DFT results

crystal & symmetry & theory & result \\
\hline
Pd$_{8}$LaP$_{2}$ & No. 12 & DFT (r2SCAN) & mean Bader basin volume (La) 20.1 Å³; mean Bader basin volume (Pd) 16.5 Å³; mean Bader basin volume (P) 13.3 Å³ \\
MgK$_{2}$CsF$_{5}$ & No. 71 & DFT (r2SCAN) & hole mass (along b) 5.8 m_e; hole mass (along a) 8.1 m_e \\
FeV$_{7}$ & No. 139 & DFT (r2SCAN) & bulk modulus 157 GPa \\
Cu$_{3}$CrP$_{4}$O$_{16}$ & No. 6 & r2SCAN+U & formation energy -1.81 eV per atom \\